Q: What does PET-MAD-S 1.6 (machine-learned potential) give for Hg1 In1 P1 Te1 [R3m, no. 160]?
A: The bulk modulus B0 is 52 GPa.

Task: estimate the OFR2 result for yttrium cobalt phosphide (YCo2P2) [I4/mmm, no. 139] (ε_biax = -2.4% in the (100) plane, all other strains zero).
Answer: density of states within about 0.2 eV of the Fermi energy 0.382 states/eV per atom, spin polarization P close to the Fermi level 4.94 %, maximum spin magnetic moment on a single atom 0.634 μ_B, energy difference ΔE with respect to the unstrained lattice 21.46 meV/atom and average in-plane stress (tensile positive) -10.61 GPa

Q: What does DFT-HSE06 give for Na2TeCl2Br4 [I4/m] (remark: doubtful: it relaxed to a cell whose proportions differ from the given one's by over 8%)?
A: The theoretical min. direct gap is 3.353 eV and the directional harmonic mean hole mass ⟨1/mh*⟩⁻¹ is 2.256 m₀.

Q: What does DFT-PBEsol give for ordered BeSnP1.5As0.5 [C2, no. 5]?
A: The theoretical min. direct gap is 0.847 eV.

Q: What does TM give for Y2Mn2Ga intermetallic [Cmmm, no. 65] (remark: doubtful: it includes the strain energy of another functional's geometry)?
A: The ΔHf is -0.06 eV atom⁻¹.

Q: What does HSE12s give for MoPd3 intermetallic [P63/mmc, no. 194] (remark: without LO-TO splitting)?
A: The top zone-centre optical mode is 243 cm⁻¹.

Task: estimate the DFT-r2SCAN result for defect chalcopyrite CdAl2Te4 [I-4, no. 82].
Answer: ΔHf -0.59 eV atom⁻¹

Task: estimate the DFT-PBEsol result for InGaTe2 [P4/mmm] (at 6 GPa).
Answer: density of states within about 0.2 eV of the Fermi energy 0.411 states/eV per atom, Drude plasma energy ħω_p averaged over directions 6.650 eV, Drude plasma frequency for light polarized in the basal plane 6.564 eV, intraband plasma frequency ωp (E ∥ c) 6.820 eV, (ρλ)_avg over directions 12.03 10⁻¹⁶ Ω m² and bulk resistivity × MFP, basal plane 12.21 10⁻¹⁶ Ω m²

Q: What does HSE12 give for A15 Fe?
A: The density of states within about 0.2 eV of the Fermi energy is 0.254 states/eV per atom, the spin polarization P close to the Fermi level is -18.78 % and the maximum spin magnetic moment on a single atom is 3.234 μ_B.
In the lab, Fe (γ (fcc)) shows an ordered moment of 0.7 μB (for Fe, precipitates in fcc copper, 1.5-4.6 K, neutron diffraction).

Task: estimate the PBEsol+DMFT result for iron silver oxide (Fe3Ag3O4) [R-3m, no. 166] (lattice fixed to that of Ag3Au3O4).
Answer: largest local d moment surviving at long times in the paramagnet 3.691 μ_B and largest instantaneous d-shell magnetic moment 3.737 μ_B

Task: estimate the DFT-PBEsol result for lithium zirconium sulfide (Li4ZrS4) [I-42m, no. 121].
Answer: ΔHf -1.34 eV atom⁻¹

Q: What does DFT-r2SCAN give for FeIn intermetallic [Pm-3m, no. 221]?
A: The ΔHf is 0.39 eV atom⁻¹.

Q: What does DFT-HSE06 give for delafossite CuAlO2 [R-3m, no. 166] (ε_biax = +1.5% in the (10-10) plane, all other strains zero)?
A: The theoretical min. direct gap is 4.028 eV.

Q: What does DFT-PBEsol give for potassium calcium scandium fluoride (KCaScF6) [P-6, no. 174] (remark: doubtful)?
A: The directional harmonic mean hole mass ⟨1/mh*⟩⁻¹ is 5.576 m₀.

Q: What does DFT-PBEsol give for MoRuAu intermetallic [Fmm2, no. 42]?
A: The V/N is 15.4 Å³ per atom.

Task: estimate the DFT-r2SCAN result for Al6 As3 P1 Sb2 [P-4m2, no. 115].
Answer: V/N 24.5 Å³ per atom